Computed values

At the r2SCAN meta-GGA level, AgSb$_{5}$O$_{13}$ (Cmcm) (for T = 300 K) shows a lattice heat conductivity of 3.1 W/m·K, an isotopically pure lattice thermal conductivity of 3.1 W/m·K, a phonon thermal conductivity for a grain size of 100 nm of 2.7 W/m·K, a lattice thermal diffusivity of 1.3 mm²/s, an isochoric heat capacity per unit volume of 2.38 MJ/(m³ K) and a heat-capacity-weighted relative anharmonic linewidth (% of phonon frequency) of 1.9. According to r²SCAN + SOC, electrons in Si2(CN2)N2 (Aea2) has a Seebeck coefficient at 600 K and a carrier concentration of 1e+18 cm⁻³ of -673 uV/K, a Seebeck coefficient at 600 K and a carrier concentration of 1e+19 cm⁻³ of -475 uV/K, a Seebeck coefficient at 600 K and a carrier concentration of 1e+20 cm⁻³ of -281 uV/K and a Seebeck coefficient at 600 K and a carrier concentration of 1e+21 cm⁻³ of -122 uV/K. According to r²SCAN+U, spinel MnCr$_{2}$O$_{4}$ (for T = 600 K) has a heat-carrier mean free path (median) of 64 nm, a median speed of heat-carrying phonons of 3.8 km s⁻¹ and a median lifetime of heat-carrying phonons of 12 ps. At the r2SCAN meta-GGA level, SnB$_{2}$S$_{4}$ (Cccm) shows a calculated smallest direct band-gap energy E$_{g}$,dir of 2.01 eV and a calculated band gap with SOC of 1.85 eV. At the r2SCAN meta-GGA level, Ni₂NdAs₂ (P4/nmm) shows a phonon cutoff energy of 32 meV. At the r²SCAN + SOC level, conduction-band electrons in SmMgTl intermetallic (P$\bar{6}$2m) (remark: The undoped crystal's own electrons and holes change the coefficient by 10 μV/K or more up to 10²⁰ per cm³ at 300 K, up to 10²¹ at 600 K and up to 10²¹ at 900 K, and the second set's often at heavier doping and lower temperature too. Those values hang on the overlap, and on giving electrons and holes the same relaxation time. r2SCAN can close a real gap. In the DFT code and without spin-orbit coupling, HSE06 gives these bands no gap) shows a peak relaxation-time-normalized power factor at 300 K of 6.4 ×10¹⁰ W/(m K² s), a peak relaxation-time-normalized power factor at 600 K of 19 ×10¹⁰ W/(m K² s) and a peak relaxation-time-normalized power factor at 900 K of 22 ×10¹⁰ W/(m K² s). At the r²SCAN and r²SCAN+rVV10 level, Ba$_{5}$SeS$_{4}$ (Immm) shows a static ε$_{r}$ of 13. According to r2SCAN meta-GGA, BaLa$_{2}$O$_{4}$ (barium lanthanum oxide) (Cmcm) has a mean onsite force constant of the barium atoms of 97 N/m, a mean onsite force constant of the lanthanum atoms of 183 N/m and a mean onsite force constant of the oxygen atoms of 93 N/m. At the r2SCAN meta-GGA level, SrAs2O6 (P63/mcm) (at 600 K) shows a heat-carrier mean free path (median) of 16 nm, a median speed of heat-carrying phonons of 3.4 km s⁻¹ and a median lifetime of heat-carrying phonons of 5.7 ps. At the r2SCAN meta-GGA level, NaLiSiF6 (P312) (at 300 K) shows a lattice thermal conductivity along the a axis of 2.9 W/m·K, a phonon thermal conductivity along b of 2.9 W/m·K and a κ$_{lat}$ (c axis) of 1.9 W/m·K. At the r2SCAN meta-GGA level, Ni₄TbB (P6/mmm) shows a total e–ph coupling constant of 0.23, a partial λ of the lowest three phonon branches relative to λ$_{tot}$ of 16 %, a superconducting T$_{c}$ without 4f moments of 0.00 K, a superconducting transition temperature from an anisotropic calculation without 4f moments of 0.00 K, a phonon-enhanced Sommerfeld coefficient of 6.2 mJ/(K² mol of formula units) and a total DOS at the Fermi level (both spins) of 0.36 per eV per atom. According to r2SCAN meta-GGA, Sr$_{3}$YIrO$_{6}$ (strontium yttrium iridium oxide) (R$\bar{3}$c) has a conduction band edge slope dE_c/dT at 300 K with fixed lattice parameters of -0.56 meV/K, a CBM ZPR (fixed lattice) of -276 meV and a conduction band edge shift at 300 K (fixed lattice) of -361 meV.